Calculated properties

compound & space group & case & functional & remark & result \\
\hline
Ca2Ti3O8 & C2/m, No. 12 & holes & r2SCAN+SOC & - & Seebeck coefficient at 300 K (doping 1e+18 per cm³) 725 μV/K; Seebeck coefficient at 300 K (doping 1e+19 per cm³) 527 μV/K; Seebeck coefficient at 300 K (doping 1e+20 per cm³) 331 μV/K; Seebeck coefficient at 300 K (doping 1e+21 per cm³) 148 μV/K \\
stannite Cu2HgSiTe4 & I-42m & holes & r2SCAN+SOC & The undoped crystal's own electrons and holes change the coefficient by 10 μV/K or more up to 10¹⁸ per cm³ at 300 K, up to 10¹⁹ at 600 K and up to 10²⁰ at 900 K, and the second set's often at heavier doping and lower temperature too. Those values, of which some even have their sign reversed, hang on the gap, and on giving electrons and holes the same relaxation time. r2SCAN usually makes a gap too narrow. HSE06 gives these bands a gap of 0.65 eV & Seebeck coefficient at 300 K (doping 1e+18 per cm³) 256 μV/K; Seebeck coefficient at 300 K (doping 1e+19 per cm³) 236 μV/K; Seebeck coefficient at 300 K (doping 1e+20 per cm³) 89 μV/K; Seebeck coefficient at 300 K (doping 1e+21 per cm³) 34 μV/K \\
BaAu2F8 & I-4, No. 82 & holes & HSE06+SOC & The holes are so heavy that they may hop rather than move in bands, which the calculation assumes & Seebeck coefficient at 300 K (doping 1e+18 per cm³) 776 μV/K; Seebeck coefficient at 300 K (doping 1e+19 per cm³) 578 μV/K; Seebeck coefficient at 300 K (doping 1e+20 per cm³) 380 μV/K; Seebeck coefficient at 300 K (doping 1e+21 per cm³) 179 μV/K \\
BaMoO4 & P21/m, No. 11 & holes & r2SCAN+SOC & - & Seebeck coefficient at 300 K (doping 1e+18 per cm³) 745 μV/K; Seebeck coefficient at 300 K (doping 1e+19 per cm³) 547 μV/K; Seebeck coefficient at 300 K (doping 1e+20 per cm³) 350 μV/K; Seebeck coefficient at 300 K (doping 1e+21 per cm³) 163 μV/K \\
post-perovskite MgGeO3 & - & free carriers (electrons) & r2SCAN+SOC & - & Seebeck coefficient at 300 K (doping 1e+18 per cm³) -346 μV/K; Seebeck coefficient at 300 K (doping 1e+19 per cm³) -162 μV/K; Seebeck coefficient at 300 K (doping 1e+20 per cm³) -46 μV/K \\
AgBi2RhO6 & R3, No. 146 & holes & r2SCAN+SOC & The undoped crystal's own electrons and holes change the coefficient by 10 μV/K or more up to 10¹⁹ per cm³ at 300 K, up to 10²⁰ at 600 K and up to 10²¹ at 900 K, and the second set's often at heavier doping and lower temperature too. Those values, of which some even have their sign reversed, hang on the gap, and on giving electrons and holes the same relaxation time. r2SCAN usually makes a gap too narrow. HSE06 gives these bands a gap of 0.86 eV & Seebeck coefficient at 300 K (doping 1e+18 per cm³) 53 μV/K; Seebeck coefficient at 300 K (doping 1e+19 per cm³) 431 μV/K; Seebeck coefficient at 300 K (doping 1e+20 per cm³) 273 μV/K; Seebeck coefficient at 300 K (doping 1e+21 per cm³) 112 μV/K \\
Ag2Al2SeS3 & C2 & holes & HSE06+SOC & - & Seebeck coefficient at 300 K (doping 1e+18 per cm³) 693 μV/K; Seebeck coefficient at 300 K (doping 1e+19 per cm³) 495 μV/K; Seebeck coefficient at 300 K (doping 1e+20 per cm³) 305 μV/K; Seebeck coefficient at 300 K (doping 1e+21 per cm³) 139 μV/K \\
CaCO3-IIIb & P-1 & holes & r2SCAN+SOC & - & Seebeck coefficient at 300 K (doping 1e+18 per cm³) 690 μV/K; Seebeck coefficient at 300 K (doping 1e+19 per cm³) 492 μV/K; Seebeck coefficient at 300 K (doping 1e+20 per cm³) 296 μV/K; Seebeck coefficient at 300 K (doping 1e+21 per cm³) 117 μV/K \\
MgBeSn2P4 & I-4 & electrons & r2SCAN+SOC & - & Seebeck coefficient at 300 K (doping 1e+18 per cm³) -422 μV/K; Seebeck coefficient at 300 K (doping 1e+19 per cm³) -238 μV/K; Seebeck coefficient at 300 K (doping 1e+20 per cm³) -119 μV/K; Seebeck coefficient at 300 K (doping 1e+21 per cm³) -57 μV/K \\
RbNaLi6Si2O8 & C2/m, No. 12 & free carriers (electrons) & r2SCAN+SOC & - & Seebeck coefficient at 300 K (doping 1e+18 per cm³) -414 μV/K; Seebeck coefficient at 300 K (doping 1e+19 per cm³) -222 μV/K; Seebeck coefficient at 300 K (doping 1e+20 per cm³) -73 μV/K \\
SrCd2As2 & P-3m1 & holes & HSE06+SOC & - & Seebeck coefficient at 300 K (doping 1e+18 per cm³) 366 μV/K; Seebeck coefficient at 300 K (doping 1e+19 per cm³) 204 μV/K; Seebeck coefficient at 300 K (doping 1e+20 per cm³) 88 μV/K; Seebeck coefficient at 300 K (doping 1e+21 per cm³) 32 μV/K \\
Y2Mo3O12 & Pba2 & electrons & r2SCAN+SOC & - & Seebeck coefficient at 300 K (doping 1e+18 per cm³) -598 μV/K; Seebeck coefficient at 300 K (doping 1e+19 per cm³) -400 μV/K; Seebeck coefficient at 300 K (doping 1e+20 per cm³) -208 μV/K; Seebeck coefficient at 300 K (doping 1e+21 per cm³) -52 μV/K \\
orthorhombic perovskite NaMgH3 & - & holes & r2SCAN+SOC & - & Seebeck coefficient at 300 K (doping 1e+18 per cm³) 535 μV/K; Seebeck coefficient at 300 K (doping 1e+19 per cm³) 338 μV/K; Seebeck coefficient at 300 K (doping 1e+20 per cm³) 157 μV/K; Seebeck coefficient at 300 K (doping 1e+21 per cm³) 83 μV/K \\
AgMg2InSe4 & Cm, No. 8 & free carriers (electrons) & HSE06+SOC & - & Seebeck coefficient at 300 K (doping 1e+18 per cm³) -266 μV/K; Seebeck coefficient at 300 K (doping 1e+19 per cm³) -102 μV/K; Seebeck coefficient at 300 K (doping 1e+20 per cm³) -28 μV/K \\
Re4Si7 & Cm, No. 8 & holes & r2SCAN+SOC & The undoped crystal's own electrons and holes change the coefficient by 10 μV/K or more up to 10¹⁹ per cm³ at 300 K, up to 10²⁰ at 600 K and up to 10²⁰ at 900 K, and the second set's often at heavier doping and lower temperature too. Those values, of which some even have their sign reversed, hang on the overlap, and on giving electrons and holes the same relaxation time. HSE06 gives these bands a gap of 0.25 eV & Seebeck coefficient at 300 K (doping 1e+18 per cm³) 28 μV/K; Seebeck coefficient at 300 K (doping 1e+19 per cm³) 48 μV/K; Seebeck coefficient at 300 K (doping 1e+20 per cm³) 86 μV/K; Seebeck coefficient at 300 K (doping 1e+21 per cm³) 26 μV/K \\
BeZnSn2As4 & I-42m, No. 121 & holes & HSE06+SOC & - & Seebeck coefficient at 300 K (doping 1e+18 per cm³) 318 μV/K; Seebeck coefficient at 300 K (doping 1e+19 per cm³) 172 μV/K; Seebeck coefficient at 300 K (doping 1e+20 per cm³) 89 μV/K; Seebeck coefficient at 300 K (doping 1e+21 per cm³) 37 μV/K \\